Crystal & Space group & System & Functional & Remark & Result \\
\hline
Cu & Fm$\bar{3}$m & (111) cleavage with Cd replacing Cu atoms at the fracture plane, 4.52 Cd per nm² or 1 per 4 primitive cells of the plane, neutral cell, cut between atomic planes 2.06 Å apart & r²SCAN+rVV10 on r²SCAN geometries & not checked against measurements & change in work of separation per Cd solute atom vs. the undoped crystal, without surface relaxation -0.67 eV; critical stress σ$_c$ for rigid cleavage, estimated at the r²SCAN peak-stress opening 20.7 GPa; relative change in cohesive strength vs. the pure crystal (estimated at the r2SCAN peak-stress separation) -13.9 % \\
Co & P6$_3$/mmc & (0001) cleavage with Cd replacing Co atoms at the fracture plane, 4.78 Cd per nm² or 1 per 4 primitive cells of the plane, neutral cell, cut between atomic planes 1.98 Å apart & DFT (PBEsol) & not checked against measurements & change in work of separation per Cd solute atom vs. the undoped crystal, without surface relaxation -1.14 eV; ideal cleavage strength (rigid separation) 30.8 GPa; relative change in peak traction with respect to the pure crystal -15.1 % \\